Simulation summary

B4 Hf1 N4 Ti7 (space group Cm)
functional: PET-OMat-S (machine-learned potential)
formation energy: -1.34 eV/atom

AgBiS2 (silver bismuth sulfide) (space group R-3m)
functional: PBEsol+D3
remark: doubtful: it includes the strain energy of another functional's geometry
formation energy: -0.39 eV/atom
measured: AgBiS2 (phase not stated): formation enthalpy -118.6 kJ/mol (298 K, EMF)

KPdAu3C6N6 (space group P312)
functional: BEEF-vdW
remark: doubtful: a missing or small moment may come from starting with too little spin, or none
formation energy: 0.25 eV/atom

Hf3Sn (space group Cmcm)
functional: vdW-DF3-opt1
remark: doubtful: it includes the strain energy of another functional's geometry
formation energy: -0.27 eV/atom

IrCuN4 (iridium copper nitride) (space group Cmmm)
functional: r2SCAN meta-GGA
formation energy: 1.42 eV/atom

KAlSe2 (space group I-42d)
functional: MS2
remark: doubtful: it includes the strain energy of another functional's geometry
formation energy: -1.21 eV/atom

Ag1 Bi1 C2 Zr4 (space group P-6m2)
functional: MACE-MPA-0 (machine-learned potential)
formation energy: -0.60 eV/atom

ZnSnN2 (zinc tin nitride) (space group R3m), started as R3m
functional: rVV10
remark: doubtful: it includes the strain energy of another functional's geometry
formation energy: 0.10 eV/atom

Mg4TiAg5 (space group P4/mmm)
functional: r2SCAN meta-GGA
formation energy: -0.15 eV/atom

HoFe3B2 (holmium iron boride) (space group P6/mmm)
functional: DFT (PBEsol)
formation energy: -0.42 eV/atom

intermetallic La2NiGa10 (space group I4/mmm)
functional: r2SCAN meta-GGA
formation energy: -0.55 eV/atom

Ta7Ge (tantalum germanide) (space group I4/mmm)
functional: SOGGA11
remark: doubtful: it includes the strain energy of another functional's geometry
formation energy: -0.01 eV/atom